Computed values

r²SCAN predicts that a Ga atom (bonded to 4 O; 3.58 Å from the defect) at interstitial H (charge -1; as a hydroxyl; nearest metals Ga at 2.3 Å, Zn at 2.4 Å, Zn at 2.6 Å, Zn at 2.7 Å and Zn at 3.0 Å) in amorphous Ga-Zn-O with Ga:Zn = 1:2 (remark: not checked against measurements; a learned potential made the glass; metals trap two of the electrons, and in HSE06 such forms are almost never as stable as charge +1; includes a lasting rearrangement of the glass; without the cell's charged background, about 0.2 eV higher per unit of positive charge; with the core hole its sign may differ) has an initial-state Ga 1s core-level shift (CLS) from the mean Ga binding energy in the defect-free film of 0.11 eV and an initial-state gallium 1s core-electron binding energy minus that of the same atom without the defect of 0.20 eV. PBEsol on r2SCAN geometries predicts that Mn on Zr's site in Zr (P63/mmc) (remark: not checked against measurements) has a dissolution energy of Mn, referenced to bulk Mn of 0.83 eV. ωB97X-D3(BJ) gives the metathesis reaction HfH3Cl + BH3 → HfH4 + BH2Cl in the gas phase a first reactant's reacting Hf–Cl bond length of 2.32 Å, a Hf–Cl Mayer bond order in the first reactant (reacting bond) of 1.15, a Hirshfeld charge of Hf in the first reactant of 0.72 e, a d(B–H) of the reacting bond in the second reactant of 1.20 Å, a B–H Mayer bond order in the second reactant (reacting bond) of 0.98 and a Hirshfeld charge of the boron atom in the second reactant of 0.18 e. r2SCAN molecular dynamics predicts that one impact of a neutral 50 eV Xe atom on bare (-111)-oriented monoclinic HfO2 surface (incidence along the normal, b = 1.69 Å to O at the top and b = 0.10 Å to Hf at depth 0.9 Å below the top, aimed 0.1 Å from the highest Hf atom, slab at 0 K, depths referenced to the host's highest atom, positive below, negative above) (remark: one trajectory, not a mean) has an instantaneous projectile kinetic energy (t = 45.4 fs) of 0.62 eV, an instantaneous projectile kinetic energy (t = 81.2 fs) of 3.06 eV, an instantaneous projectile kinetic energy (t = 110.9 fs) of 3.30 eV, an instantaneous projectile kinetic energy (t = 139.2 fs) of 3.37 eV and an instantaneous projectile kinetic energy (t = 167.8 fs) of 3.36 eV. r2SCAN on HSE06 geometries gives a nearest-neighbor Sr(Hf)–H(i) pair in ordered Hf0.5Zr0.5O2 (No. 7) (polar orthorhombic phase, Hf and Zr in alternate (001) planes, charge 0, spin 1/2, about C1 symmetry, nucleus: Sr with 8 O at 2.30 to 3.03 Å and 1 H at 2.81 Å, part of the defect, 2.32 Å from the atom with the most spin) (remark: this charge is never the stable one) a ⁸⁷Sr quadrupolar coupling constant C_Q of -49.1 MHz and an atomic spin population (Voronoi partitioning) of 0.022 electrons. HSE gives Gd on Be's site in wurtzite BeO (P63mc) (remark: the host's gap may be too narrow; the carriers may be the host's own; this method missed its lab check; 4f levels left out) a (0/+) CTL above the VBM of 7.59 eV and a (0/+) CTL below the CBM of 1.97 eV. r2SCAN ΔSCF on r2SCAN+rVV10 geometries predicts that an Al atom (in AlCl2; bonded to 2 Cl, and to 2 N and Ga of the surface) of reacted AlCl3 (split into AlCl2 (on Ga and N) and Cl (on Ga)) on clean (10-10)-oriented GaN surface (areal coverage of 1.01 per square nanometer) (remark: its lab check passed, but had no case like this; its calibration, in a metal, may not carry over; other products may be lower) has a BE(Al 2p3/2) relative to E_vac of the surface prior to adsorption (single-line experimental calibration) of 79.77 eV. RPBE//r2SCAN+rVV10 predicts that the etch reaction CuCl2(s) + PF3(g) → CuCl2(PF3)(g) of crystalline CuCl2 (C2/m) (remark: only r2SCAN+rVV10 has a lab check's verdict) has a ΔE_overall per atom removed of 0.24 eV. HSE06-D3(BJ)//r2SCAN+rVV10 predicts that the etch reaction AgCl(s) + TMEDA(g) → AgCl(TMEDA)(g) (TMEDA = tetramethylethylenediamine) of crystalline AgCl (Fm-3m) (remark: only r2SCAN+rVV10 has a lab check's verdict) has a ΔE_overall per atom removed of 0.87 eV. HSE06+D3(BJ) gives interstitial H near the interface of h-BN on monolayer MoS2 (0.5 Å into the h-BN from interface 1, bonded to 1 N at charge +1, bonded to 1 S at charge -1) (remark: one site in one model; includes a wider rearrangement of the stack; not converged with the cell's size; this method missed its lab check; includes rebonding) a mass-weighted displacement ΔQ between charge states +1 and -1 of 4.0 amu^½ Å. r2SCAN-D4//ωB97X-D3(BJ) gives the gas-phase insertion Pt(MeCp)(CH3)3 + SiHCl → Pt(SiHClCH3)(MeCp)(CH3)2 (remark: the same calculation in ωB97M-V missed its lab check on activation energies) an enthalpy of the singlet transition state relative to the separated reactants at 298 K of -23.3 kJ/mol. r²SCAN gives a nearest-neighbor Mg(Al)–H(i) pair in wurtzite aluminum nitride (No. 186) (total magnetic moment 1 μB for q = +1 and 0 μB for q = 0) (remark: one charge would lose its carrier to a band; such energies were too low in their lab check) a vertical emission energy for radiative electron capture at charge state +1 of 4.74 eV and a vertical valence-band-to-defect transition energy, initial charge +1 of 0.17 eV.